Computed values

According to hybrid DFT (HSE06), the point defect Mo$_{\mathrm{i}}$ in hafnon (HfSiO$_{4}$) (in the lowest form on its migration path) (remark: not checked against measurements) has a relaxation volume (charge +2, Fermi level at the valence band top) of 12.4 Å³ and a relaxation volume (charge +2, Fermi level at the conduction band bottom) of 20.3 Å³.